1. Ag2CrBr6 in No. 148, two-dimensional crystal, 1 layer: optB88-vdW (remark: doubtful) enthalpy of formation -0.77 eV atom⁻¹
2. SrZn2Sn2 in No. 11: rev-vdW-DF2 (remark: doubtful: it includes the strain energy of another functional's geometry) enthalpy of formation -0.32 eV atom⁻¹
3. AcLaS4 in No. 8: GGA-PBEsol enthalpy of formation -1.89 eV atom⁻¹
4. Y3AlN4 in Pm-3m: AM05 (remark: doubtful: it includes the strain energy of another functional's geometry) enthalpy of formation -1.34 eV atom⁻¹
5. BeZnGe2N4 in Ama2: SevenNet-0 (machine-learned potential) enthalpy of formation -0.38 eV atom⁻¹
6. ScNi3Ga2 in No. 194: SCAN+rVV10 (remark: doubtful: it includes the strain energy of another functional's geometry) enthalpy of formation -0.61 eV atom⁻¹
7. Mg4Mn3CdS4Te4 in No. 8: GGA-PBEsol enthalpy of formation -0.66 eV atom⁻¹
8. KAg3ZrSe3S in No. 160: HSE06 hybrid DFT enthalpy of formation -0.91 eV atom⁻¹